First-principles data

| formula | system | functional | remark | result |
|---|---|---|---|---|
| amorphous LaAlO3 | B(Al), ⟨…⟩ over sites | r2SCAN | the same calculation in HSE06 failed its lab check; a learned potential made the glass | (0/+) donor level above the valence band 0.02 eV; (-/0) acceptor level above the valence band 4.11 eV |
| amorphous Hf66Zr26La8 oxide | - | r2SCAN | a learned potential made the glass | static dielectric constant ε0 19.980 |
| amorphous germanium-antimony-selenium (49 at.% Ge, 14 at.% Sb and 37 at.% Se) | - | r2SCAN with HSE06's shift | a learned potential made the glass | refractive index at a wavelength of 1550 nm 4.160 |
| amorphous Si73H27 at 2.288 g/cm³ | - | r2SCAN+rVV10 | a learned potential made the glass | tensile modulus 99.734 GPa; mean bond length 2.324 Å; ΔEf 0.253 eV/atom; calculated pressure 4.973 GPa |
| amorphous antimony-tellurium-selenium (31 at.% Sb, 37 at.% Te and 32 at.% Se) | - | r2SCAN with HSE06's shift | a learned potential made the glass; this method failed a lab check: Tauc gap, between like materials | calculated band gap energy by the Tauc method 0.789 eV |
| amorphous germanium-tellurium-selenium (13 at.% Ge, 14 at.% Te and 73 at.% Se) | - | r2SCAN with HSE06's shift | a learned potential made the glass | refractive index at a wavelength of 1550 nm 2.888 |
| amorphous Si25.4Mg11.9O62.7 | - | r2SCAN+rVV10 | a learned potential made the glass | specific mass 2.53 g/cm³ |
| amorphous Hf19.7Sr12.7La6.2O61.4 | - | r2SCAN with HSE06's shift | a learned potential made the glass | calculated band gap energy by the Tauc method 5.343 eV; refractive index at a wavelength of 633 nm 1.953 |
| amorphous Al28.1Si9.9O62 | - | r2SCAN+rVV10 | a learned potential made the glass | cv (harmonic, 500 K) 1.00 J/(g K); cv (harmonic, 600 K) 1.06 J/(g K) |
| amorphous Hf20.4La7.6Ti6.6O65.4 | - | r2SCAN+rVV10 | a learned potential made the glass; this method failed its lab check; its conductivities tend to be low | 100 K thermal conductivity by the Allen-Feldman (AF) method 0.389 W/(m K); 150 K thermal conductivity by the Allen-Feldman (AF) method 0.537 W/(m K); 200 K thermal conductivity by the Allen-Feldman (AF) method 0.650 W/(m K); 250 K thermal conductivity by the Allen-Feldman (AF) method 0.732 W/(m K); 400 K thermal conductivity by the Allen-Feldman (AF) method 0.864 W/(m K); 500 K thermal conductivity by the Allen-Feldman (AF) method 0.905 W/(m K) |
| amorphous germanium-selenium-sulfur (38 at.% Ge, 54 at.% Se and 8 at.% S) | - | r2SCAN+rVV10 | a learned potential made the glass | specific mass 4.25 g/cm³ |
| amorphous Hf94Ti6 oxide | - | r2SCAN+rVV10 | a learned potential made the glass | high-frequency dielectric constant 4.40; static dielectric constant ε0 20.2 |
| amorphous Si2N2O | Mg(i) | HSE06 | this method missed its lab check in oxides; a learned potential made the glass | standard deviation over sites of the vertical charge transition level above the VBM, charge 0 to +1 0.87 eV |
| amorphous Ge18Zr8.8Ti5.4Pb1.7O66.1 | - | r2SCAN with HSE06's shift | a learned potential made the glass | calculated band gap energy by the Tauc method 4.617 eV; refractive index at a wavelength of 633 nm 1.934 |
| amorphous Si15.2Al10.8P7.8O66.2 | - | r2SCAN+rVV10 | a learned potential made the glass; this method failed its lab check; its conductivities tend to be low | 600 K thermal conductivity by the Allen-Feldman (AF) method 1.07 W/(m K) |
| amorphous Ti-doped La2O3 (12 cation % Ti) | - | r2SCAN+rVV10 | a learned potential made the glass; this method failed its lab check; its conductivities tend to be low | 100 K thermal conductivity by the Allen-Feldman (AF) method 0.448 W/(m K); 150 K thermal conductivity by the Allen-Feldman (AF) method 0.582 W/(m K); 200 K thermal conductivity by the Allen-Feldman (AF) method 0.666 W/(m K); 250 K thermal conductivity by the Allen-Feldman (AF) method 0.720 W/(m K); 400 K thermal conductivity by the Allen-Feldman (AF) method 0.796 W/(m K); 500 K thermal conductivity by the Allen-Feldman (AF) method 0.817 W/(m K) |
| amorphous antimony-selenium (23 at.% Sb and 77 at.% Se) | - | r2SCAN+rVV10 | a learned potential made the glass | average Sb Born effective charge Z* 3.14 e; average Se Born effective charge Z* -0.92 e |
| amorphous germanium-tellurium-selenium (37 at.% Ge, 38 at.% Te and 25 at.% Se) | - | r2SCAN with HSE06's shift | a learned potential made the glass; this method failed a lab check: Tauc gap, between like materials | calculated band gap energy by the Tauc method 0.786 eV |
| amorphous Hf17Ti10Al7.6O65.4 | - | r2SCAN+rVV10 | a learned potential made the glass; this method failed its lab check; its conductivities tend to be low | 600 K thermal conductivity by the Allen-Feldman (AF) method 1.09 W/(m K) |
| amorphous Al25.6Hf6.4Si5.6O62.4 | - | r2SCAN+rVV10 | a learned potential made the glass | gravimetric density 4.383 g/cm³; tensile modulus 141.928 GPa; mean cation coordination number 4.830; mean bond length 1.857 Å; ΔEf -3.258 eV/atom |
| amorphous HfO2 | interstitial Ag, mean over sites | HSE06 | this method missed its lab check; a learned potential made the glass; only 2 of 6 sites gave a value | vertical (Franck–Condon) +2 → +3 transition level above the VBM -0.53 eV; vertical defect level below Ec, charge state +2 to +3 6.02 eV |
| amorphous La2O3 | F(i) | HSE06 | this method missed its lab check; a learned potential made the glass | standard deviation over sites of the vertical charge transition level above the VBM, charge 0 to -1 0.20 eV |
| amorphous Y-doped HfO2 (6 cation % Y) | - | r2SCAN+rVV10 | a learned potential made the glass | cv (harmonic, 500 K) 0.324 J/(g K); cv (harmonic, 600 K) 0.334 J/(g K) |
| amorphous arsenic-antimony-selenium (37 at.% As, 8 at.% Sb and 55 at.% Se) | - | HSE06 | a learned potential made the glass | calculated electronic band gap ignoring tail states 2.017 eV |